DFT results

With r²SCAN, we obtain for recoil-free γ-ray resonance absorption by tin-119 in SrMgSn (space group P4/nmm) a Sn isomer shift relative to CaSnO₃ or SnO₂ of 1.81 mm/s, a Sn quadrupole splitting of -0.43 mm/s, a Vzz(Sn) of 5.17 ×10²¹ V/m² and a Sn quadrupolar asymmetry parameter ηQ of 0.00. With r2SCAN+rVV10, we obtain for recoil-free γ-ray resonance absorption by tin-119 in Cs₂SnP₂Se₆ (space group P2₁/c) a Sn isomer shift relative to CaSnO₃ or SnO₂ of 3.54 mm/s, a Sn quadrupole splitting of 0.78 mm/s, a Vzz(Sn) of -9.40 ×10²¹ V/m² and a Sn quadrupolar asymmetry parameter ηQ of 0.10.